According to r2SCAN+rVV10, SrPtS2O (Cmcm) has an E_form of -1.23 eV per atom. According to LDA, HfTiFe3Sb2 (R3m) (remark: doubtful: it includes the strain energy of another functional's geometry) has an E_form of -0.49 eV per atom.